{"compound": "gaseous Sn(nBu)Cl2", "system": "name: butyldichlorotin", "method": "binary-encounter-Bethe (BEB) theory on Hartree-Fock orbitals with an ωB97M-V threshold", "remark": "not checked against measurements", "total electron-impact ionization cross section at 10 eV [Å²]": 0.215, "total electron-impact ionization cross section at 12 eV [Å²]": 0.561, "total electron-impact ionization cross section at 15 eV [Å²]": 2.68, "total electron-impact ionization cross section at 20 eV [Å²]": 7.49, "total electron-impact ionization cross section at 30 eV [Å²]": 14.1, "total electron-impact ionization cross section at 50 eV [Å²]": 19.4}
{"compound": "gaseous C2F3Cl", "system": "name: chlorotrifluoroethylene", "method": "binary-encounter-Bethe (BEB) theory on Hartree-Fock orbitals with an ωB97M-V threshold", "remark": "not checked against measurements", "total electron-impact ionization cross section at 10 eV [Å²]": 0.00411, "total electron-impact ionization cross section at 12 eV [Å²]": 0.219, "total electron-impact ionization cross section at 15 eV [Å²]": 0.628, "total electron-impact ionization cross section at 20 eV [Å²]": 1.72, "total electron-impact ionization cross section at 30 eV [Å²]": 4.23, "total electron-impact ionization cross section at 50 eV [Å²]": 7.03}